DFT results

With HSE06, we obtain for tetragonal Ti₂PtSi₂ in #127 a calculated band gap of 0.0 eV.
Calculations on NaSr3NbO6 in R-3c with HSE06 yield a calculated band gap of 5.0 eV.
With r²SCAN, we obtain for monoclinic Lu₂GeO₅ in #14 an electrons per atom (filled shells, Lu 5d) of 1.2, a band centre from the valence band top (filled shells, Lu 5d) of -2.62 eV, an electrons per atom (filled shells, Lu 4f) of 14, a band centre from the valence band top (filled shells, Lu 4f) of -1.52 eV, an electrons per atom (filled shells, Ge 4s) of 0.5 and a band centre from the valence band top (filled shells, Ge 4s) of -6.75 eV.
With r²SCAN, we obtain for monoclinic BiRuO₄ in #7 an elastic constant (C46) of -33.2 GPa.